First-principles data

Within PBEsol, substitutional Lu on the Ti site (Lu(Ti)) (site 3 of 3) in barium titanium oxide Ba2Ti6O13 (space group C2/m) (1/12 substitution) is found to have an energy of substitution of -0.69 eV.